Calculated properties

| formula | symmetry | system | theory | remark | result |
|---|---|---|---|---|---|
| YInBi₂ | - | (110)-oriented film, about 9 Å thick, with Sc for the outermost Y | LDA | - | vacuum work function 4.17 eV |
| SrLa₂Bi₉ | P4/mmm, No. 123 | - | r2SCAN | - | a 4.992 Å; c 15.25 Å |
| Pd₅ZnBi | P4/mmm, No. 123 | point defect P_Bi, 1 in 4 | mBEEF | - | near-Fermi-level density of states (DOS, window half-width ≈ 0.4 eV) 0.515 states/eV per atom |
| Rh₃Si(101) | I4/mcm, No. 140 | 8.6 Å film | MS1 | doubtful: it includes the strain energy of another functional's geometry | surface energy γ 2.22 J m-2 |
| Ti₂Rh₄Ni₂B | I4/mmm, No. 139 | point defect Hf_Ti, 1 in 8 | HSE06 | - | energy of substitution -0.77 eV |
| ordered CaAuP₀.₅Sb₀.₅ | P3m1, No. 156 | point defect Vac_P⁰, 24-atom cell | PBEsol | doubtful | near-Fermi-level density of states (DOS, window half-width ≈ 0.4 eV) 0.191 states/eV per atom |
| La₂Pt₆Zn | P-3m1, No. 164 | - | HSE06 | doubtful: it includes the strain energy of another functional's geometry | E_f -1.04 eV/atom |
| Sc3RuRh2Ga3 | P-62m | - | PET-OMat-S (machine-learned potential) | - | V/N 16.8 Å³/atom |
| BaTiO₃ | C222₁, No. 20 | point defect Sc_Ba (site 2 of 2), 1 in 6 | HSE06 | doubtful: it includes the strain energy of another functional's geometry | energy of substitution 0.92 eV |
| ordered PbS₀.₂₅Se₀.₇₅(010) | C2/m, No. 12 | 10.7 Å film | PBEsol | doubtful: the gap is so narrow that the bands may be crossed or inverted | computed minimum direct band gap 0.229 eV |
| SrLaPSe | R3m, No. 160 | point defect Vac_P⁰, 28-atom cell | LDA | doubtful: the k-mesh, or the interpolation on it, may be too coarse | total spin magnetic moment of the cell 0.450 μB |
| SnZnTe₂ | P6₃mc, No. 186 | nanosheet, 2 layers | optB86b-vdW | doubtful | VBM depth below vacuum 5.76 eV |